Calculations on B1 PbTe with r2SCAN+rVV10 yield an E(VB) − E(VB−1) of 0.86 eV.

With r2SCAN+rVV10, we obtain for K₂PoCl₈ (space group C2/m, #12) an E(VB) − E(VB−1) of 0.00 eV.

Calculations on LiInRh₄O₈ (space group F-43m, #216) with r2SCAN yield an E(VB) − E(VB−1) of 0.00 eV.

With r2SCAN, we obtain for La3GaO6 (space group Cmc21) an E(VB) − E(VB−1) of 0.01 eV.

Calculations on KCaPmBr₆ (space group P-31c, #163) with r2SCAN+rVV10 yield an E(VB) − E(VB−1) of 0.00 eV.

With r2SCAN+rVV10, we obtain for C₁₇H₁₀N₂O₄ (space group P-1, #2) an E(VB) − E(VB−1) of 0.01 eV.

With r2SCAN+rVV10, we obtain for Tl₂PbI₂Cl₂ (space group I4/mmm, #139) an E(VB) − E(VB−1) of 1.01 eV.

Calculations on Tl₃As₂Br₉ (space group Cm, #8) with r2SCAN+rVV10 yield an E(VB) − E(VB−1) of 0.58 eV.